DFT results

With r²SCAN, we obtain for schafarzikite-type zinc antimonite a density of 5.68 g/cm³, an energy above competing phases of -8 meV/atom and a cohesive energy of 4.04 eV/atom.
With r²SCAN, we obtain for Mn13Ge2 (P-3m1) a density of 6.46 g/cm³, an energy above competing phases of 42 meV/atom, a cohesive energy of 3.36 eV/atom and a states at Fermi level of 0.68 per eV per atom.